Calculated properties

Calculations on VSnSe<sub>2</sub> (space group No. 187) with r2SCAN yield a real part of the relative permittivity at 633 nm of 5.6 and an imaginary part of the dielectric constant at a wavelength of 633 nm of 12.